DFT results

| Formula | Symmetry | System | Method | Proportion of heat-carrying phonon scattering caused by 4-phonon interactions at room temperature (Peierls-Boltzmann equation, DFT-PBEsol) [%] | MFP above which phonons contribute half of κ$_{L}$ at room temperature from the Boltzmann transport equation with PBEsol [nm] |
|---|---|---|---|---|---|
| LiFe$_{2}$Rh$_{3}$O$_{8}$ | #212 | temperature: 300, grain: 50 | DFT-PBEsol | 5.2 | 194.4 |